Computed values

a single Cu adatom on Cu(110) under 3% of biaxial compression was studied in transition-state theory on r2SCAN+rVV10 (remark: not checked against measurements), where its hop frequency per pathway in the second easiest direction at 25 °C equals 1.7e-08 s⁻¹, its hop frequency per pathway in the second easiest direction at 100 °C equals 0.00021 s⁻¹, its hop frequency per pathway in the second easiest direction at 250 °C equals 10 s⁻¹ and its hop frequency per pathway in the second easiest direction at 400 °C equals 3900 s⁻¹. a single Ru adatom on uncoated GaAs(110) was studied in transition-state theory on PBEsol with r2SCAN+rVV10's prefactor (remark: the same calculation in r2SCAN+rVV10 missed its lab check on barriers; it lies within the top layers, so is no ordinary adatom; functionals disagree on its spin), where its hop frequency per pathway in the second easiest direction at 25 °C equals 1.8e-29 s⁻¹, its hop frequency per pathway in the second easiest direction at 100 °C equals 3.3e-21 s⁻¹, its hop frequency per pathway in the second easiest direction at 250 °C equals 8.6e-12 s⁻¹ and its hop frequency per pathway in the second easiest direction at 400 °C equals 1.4e-06 s⁻¹. a single Rh adatom on W(110), with half a layer of O in threefold hollows (2×1) was studied in transition-state theory on r2SCAN+rVV10 (remark: this method missed its lab check on barriers; the adatom is metastable, as it's lower once it enters or rearranges the surface; the prefactor is assumed, and may be tenfold off), where its hop frequency per pathway in the second easiest direction at 25 °C equals 1.5e-17 s⁻¹, its hop frequency per pathway in the second easiest direction at 100 °C equals 1.2e-11 s⁻¹, its hop frequency per pathway in the second easiest direction at 250 °C equals 5.8e-05 s⁻¹ and its hop frequency per pathway in the second easiest direction at 400 °C equals 0.30 s⁻¹. Within transition-state theory on rev-vdW-DF2 with r2SCAN+rVV10's prefactor, isolated Al_ad on H:Si(100)-(2×1) (one Si–H bond per dimer atom) (remark: the same calculation in r2SCAN+rVV10 missed its lab check on barriers) is found to have a hop frequency per pathway in the second easiest direction at 25 °C of 2.7e+07 s⁻¹, a hop frequency per pathway in the second easiest direction at 100 °C of 2.7e+08 s⁻¹, a hop frequency per pathway in the second easiest direction at 250 °C of 3.8e+09 s⁻¹ and a hop frequency per pathway in the second easiest direction at 400 °C of 1.6e+10 s⁻¹. Within transition-state theory on rev-vdW-DF2, a single F adatom on uncoated GaN(10-10) (remark: the same calculation in r2SCAN+rVV10 missed its lab check on barriers; the prefactor is assumed, and may be tenfold off) is found to have a hop frequency per pathway in the second easiest direction at 25 °C of 5.3e-24 s⁻¹, a hop frequency per pathway in the second easiest direction at 100 °C of 1.2e-16 s⁻¹, a hop frequency per pathway in the second easiest direction at 250 °C of 3e-08 s⁻¹ and a hop frequency per pathway in the second easiest direction at 400 °C of 0.0015 s⁻¹. a single P adatom on uncoated InP(110) was studied in transition-state theory on HSE06//r2SCAN+rVV10 with r2SCAN+rVV10's prefactor (remark: the same calculation in r2SCAN+rVV10 missed its lab check on barriers), where its hop frequency per pathway in the second easiest direction at 25 °C equals 0.0015 s⁻¹, its hop frequency per pathway in the second easiest direction at 100 °C equals 2.3 s⁻¹, its hop frequency per pathway in the second easiest direction at 250 °C equals 9800 s⁻¹ and its hop frequency per pathway in the second easiest direction at 400 °C equals 1e+06 s⁻¹. Within transition-state theory on RPBE, a single Ir adatom on Co(10-10) (remark: the same calculation in r2SCAN+rVV10 missed its lab check on barriers) is found to have a hop frequency per pathway in the second easiest direction at 25 °C of 5.9e-08 s⁻¹, a hop frequency per pathway in the second easiest direction at 100 °C of 0.00046 s⁻¹, a hop frequency per pathway in the second easiest direction at 250 °C of 13 s⁻¹ and a hop frequency per pathway in the second easiest direction at 400 °C of 3600 s⁻¹. Within transition-state theory on rev-vdW-DF2 with r2SCAN+rVV10's prefactor, a single Rh adatom on uncoated AlN(10-10) (remark: the same calculation in r2SCAN+rVV10 missed its lab check on barriers) is found to have a hop frequency per pathway in the second easiest direction at 25 °C of 3.5e-09 s⁻¹, a hop frequency per pathway in the second easiest direction at 100 °C of 5.4e-05 s⁻¹, a hop frequency per pathway in the second easiest direction at 250 °C of 3.2 s⁻¹ and a hop frequency per pathway in the second easiest direction at 400 °C of 1400 s⁻¹. Within transition-state theory on RPBE with PBEsol's prefactor, a single Pd adatom on Pt(110) (remark: the same calculation in r2SCAN+rVV10 missed its lab check on barriers) is found to have a hop frequency per pathway in the second easiest direction at 25 °C of 4.6e-07 s⁻¹, a hop frequency per pathway in the second easiest direction at 100 °C of 0.0027 s⁻¹, a hop frequency per pathway in the second easiest direction at 250 °C of 55 s⁻¹ and a hop frequency per pathway in the second easiest direction at 400 °C of 13000 s⁻¹. Within transition-state theory on r2SCAN+rVV10 with PBEsol's prefactor, an Rh adatom on Rh(110) (remark: this method missed its lab check on barriers; functionals disagree on its spin; the slab's magnetism may be an artefact) is found to have a hop frequency per pathway in the second easiest direction at 25 °C of 1.9e-15 s⁻¹, a hop frequency per pathway in the second easiest direction at 100 °C of 4.8e-10 s⁻¹, a hop frequency per pathway in the second easiest direction at 250 °C of 0.00070 s⁻¹ and a hop frequency per pathway in the second easiest direction at 400 °C of 1.8 s⁻¹. a single H adatom on bare rutile TiO2(110) was studied in transition-state theory on r2SCAN+rVV10 (remark: this method missed its lab check on barriers; may depend on the cell and k-mesh; depends on the slab's thickness; the prefactor is assumed, and may be tenfold off), where its hop frequency per pathway in the second easiest direction at 25 °C equals 2e-27 s⁻¹, its hop frequency per pathway in the second easiest direction at 100 °C equals 2.2e-19 s⁻¹, its hop frequency per pathway in the second easiest direction at 250 °C equals 3.4e-10 s⁻¹ and its hop frequency per pathway in the second easiest direction at 400 °C equals 4.5e-05 s⁻¹. a lone Ir ad-atom on Mo(211) was studied in transition-state theory on r2SCAN+rVV10 (remark: this method missed its lab check on barriers; the program warned about an electronic state; the slab's magnetism may be an artefact), where its hop frequency per pathway in the second easiest direction at 25 °C equals 9.8e-18 s⁻¹, its hop frequency per pathway in the second easiest direction at 100 °C equals 6.9e-12 s⁻¹, its hop frequency per pathway in the second easiest direction at 250 °C equals 3.2e-05 s⁻¹ and its hop frequency per pathway in the second easiest direction at 400 °C equals 0.16 s⁻¹. a single Mo adatom on uncoated NiAl(110) was studied in transition-state theory on RPBE with r2SCAN+rVV10's prefactor (remark: the same calculation in r2SCAN+rVV10 missed its lab check on barriers; functionals disagree on its spin), where its hop frequency per pathway in the second easiest direction at 25 °C equals 53000 s⁻¹, its hop frequency per pathway in the second easiest direction at 100 °C equals 1.7e+06 s⁻¹, its hop frequency per pathway in the second easiest direction at 250 °C equals 8.7e+07 s⁻¹ and its hop frequency per pathway in the second easiest direction at 400 °C equals 7.8e+08 s⁻¹. Within transition-state theory on RPBE with r2SCAN+rVV10's prefactor, a single Mo_ad on clean NiSi(010) (standard Pnma setting, b shorter than a and c) (remark: the same calculation in r2SCAN+rVV10 missed its lab check on barriers; probably depends on the cell's size; the thin slab distorts; the surface is metastable, as it has a lower form) is found to have a hop frequency per pathway in the second easiest direction at 25 °C of 1.7e-34 s⁻¹, a hop frequency per pathway in the second easiest direction at 100 °C of 4.6e-25 s⁻¹, a hop frequency per pathway in the second easiest direction at 250 °C of 2.7e-14 s⁻¹ and a hop frequency per pathway in the second easiest direction at 400 °C of 2.5e-08 s⁻¹. an individual Zn adatom on a bare (-111)-oriented monoclinic ZrO2 substrate was studied in transition-state theory on r2SCAN+rVV10 (remark: this method missed its lab check on barriers; the prefactor is assumed, and may be tenfold off), where its hop frequency per pathway in the second easiest direction at 25 °C equals 2.4e+08 s⁻¹, its hop frequency per pathway in the second easiest direction at 100 °C equals 2.3e+09 s⁻¹, its hop frequency per pathway in the second easiest direction at 250 °C equals 3e+10 s⁻¹ and its hop frequency per pathway in the second easiest direction at 400 °C equals 1.3e+11 s⁻¹. Within transition-state theory on RPBE with r2SCAN+rVV10's prefactor, an Al adatom on Al(110) (remark: the same calculation in r2SCAN+rVV10 missed its lab check on barriers) is found to have a hop frequency per pathway in the second easiest direction at 25 °C of 0.13 s⁻¹, a hop frequency per pathway in the second easiest direction at 100 °C of 69 s⁻¹, a hop frequency per pathway in the second easiest direction at 250 °C of 85000 s⁻¹ and a hop frequency per pathway in the second easiest direction at 400 °C of 4.4e+06 s⁻¹.